Calculated properties

We ran r2SCAN+rVV10 on the (112) facet of Pb₃Si (space group #115) (remark: perhaps lowered by a distortion) and found that its E_surf is 0.4 J m-2.
We ran PBEsol-1/2 on Ga₂Te₃ (space group #9) and found that its PBEsol-1/2 lowest direct band gap minus fundamental band gap is 0.11 eV.
We ran r2SCAN meta-GGA on the neutral Va_{O} defect in Ba₈Nb₇O₂₄ (space group #156) and found that its ΔM_tot per vacancy is 0.94 μB.
We ran r2SCAN meta-GGA on the (312) facet of GaTi₆Zn (space group #200) and found that its E_surf is 2.1 J m-2.
We ran r2SCAN meta-GGA on the (0001) surface of Rh2Ge3 (space group P63/mmc) and found that its work function φ is 4.4 eV.
When Bi₄Pt₃Te₂ (space group #157) is calculated with r2SCAN+D4, the bulk modulus K is 50 GPa.
We ran r2SCAN meta-GGA on MnNi7 (space group Fm-3m) and found that its G-modulus is 104 GPa and its elastic modulus is 266 GPa.
We ran r2SCAN+rVV10 on spinel CdLu₂Se₄ and found that its bulk modulus K is 63 GPa.
We ran r2SCAN meta-GGA on orthorhombic GaO₅ScSr₂ and found that its theoretical density is 4.82 g/cm³, its energy relative to competing phases is -29 meV per atom and its energy of cohesion is 5.82 eV per atom.
We ran HSE06+D3 on BiGa₃N₂₀O₅₆ (space group #82) and found that its ΔH_f is -0.4 eV per atom.
We ran r2SCAN+rVV10 on In3AsS3 (space group Cm) and found that its ΔH_f is -0.6 eV per atom.
We ran r2SCAN meta-GGA on Cu₃NdS₃ (space group #162) and found that its ΔH_f is -1.0 eV per atom.